Computed values

crystal & space group & method & E_ads(H) from RPBE [eV] & E_ads(N) from RPBE [eV] & ΔE_H* − ΔE_N* (RPBE) [eV] \\
\hline
intermetallic Fe5Ni4 (301) & I4/mmm & RPBE & -0.49 & -0.52 & 0.03 \\